crystal & case & theory & remark & segregation energy at the most stable site, relative to an interstitial site in bulk WSi$_{2}$ (negative = favourable) [eV] \\
\hline
interstitial C at the (103)[010] symmetric tilt grain boundary in C11b WSi2 & one solute atom per 1.00 nm² & DFT-PBEsol & not checked against measurements & -2.69 \\